DFT results

Ba2LaRuO6 in P-1, triclinic, +1% biaxial strain in the (100) plane by HSE06 (remark: not the ground state) => lattice constant a 5.987 Å, lattice constant b 6.068 Å, lattice constant c 6.100 Å, density 6.471 g/cm³, mean distance to the nearest neighbour 2.160 Å, shortest distance from Ba to its first shell of neighbours 2.785 Å
TiZrTa2N4 in Pmm2 by vdW-DF3-opt2 (remark: doubtful: it includes the strain energy of another functional's geometry) => energy of formation -1.60 eV per atom
Cs3H2Br in P-3m1 by PBEsol => static permittivity 8.1
Ti2PdAg in Fm-3m, cubic, on the lattice of Sc2PdAg by HSEsol => net moment 0.79 μB per atom